Computed values

* amorphous InGaZnO4 (a-InGaZnO4), O vacancy holding one H (charge 0; as H on metal; the missing O was bonded to 2 Ga and 1 Zn; nearest metals Ga at 1.7 Å, Ga at 1.8 Å, Zn at 2.0 Å, Zn at 3.8 Å and In at 3.8 Å): LAK on r²SCAN geometries (remark: not checked against measurements; a learned potential made the glass; it may ionize in a larger cell; this form is never the stable one in HSE06) standard deviation of the whole ESR pattern from In, Ga and H hyperfine splittings 89.8 mT, standard deviation of the whole ESR pattern from In, Ga and H hyperfine splittings (without the nucleus that adds most) 6.0 mT, participation ratio of the spin (as a share of a cell of about 170 atoms) 0.035
* a-Ga-Zn-O (cation ratio Ga:Zn = 5:1), O vacancy with one H 2.3 Å away (charge 0; as H on metal; the missing O was bonded to 3 Ga; the metals nearest to the vacant site are Ga at 1.6 Å, Ga at 1.7 Å, Ga at 1.9 Å, Zn at 3.2 Å and Ga at 3.3 Å): HSE06 on r²SCAN geometries (remark: not checked against measurements; a learned potential made the glass; this form is never the stable one in HSE06) standard deviation of the whole ESR pattern from In, Ga and H hyperfine splittings 72.2 mT, standard deviation of the whole ESR pattern from In, Ga and H hyperfine splittings (without the nucleus that adds most) 28.1 mT, participation ratio of the spin (as a share of a cell of about 170 atoms) 0.041
* a-Ga-Zn-O (cation ratio Ga:Zn = 2:1), O vacancy holding one H (charge 0; as H on metal; the missing O was bonded to 2 Ga and 1 Zn; nearest metals Ga at 1.7 Å, Ga at 1.9 Å, Zn at 2.0 Å, Zn at 3.1 Å and Ga at 3.3 Å): HSE06 on r²SCAN geometries (remark: not checked against measurements; a learned potential made the glass; it may ionize in a larger cell; this form is never the stable one in HSE06) standard deviation of the whole ESR pattern from In, Ga and H hyperfine splittings 121.0 mT, standard deviation of the whole ESR pattern from In, Ga and H hyperfine splittings (without the nucleus that adds most) 8.6 mT, participation ratio of the spin (as a share of a cell of about 170 atoms) 0.024
* amorphous Ga2O3 (a-Ga2O3), O vacancy holding one H (charge 0; as H on metal; the missing O was bonded to 3 Ga; nearest metals Ga at 2.0 Å, Ga at 2.1 Å, Ga at 2.1 Å, Ga at 3.0 Å and Ga at 3.2 Å): DFT-r2SCAN (remark: not checked against measurements; a learned potential made the glass; this form is never the stable one in HSE06) standard deviation of the whole ESR pattern from In, Ga and H hyperfine splittings 140.8 mT, standard deviation of the whole ESR pattern from In, Ga and H hyperfine splittings (without the nucleus that adds most) 4.5 mT, participation ratio of the spin (as a share of a cell of about 180 atoms) 0.023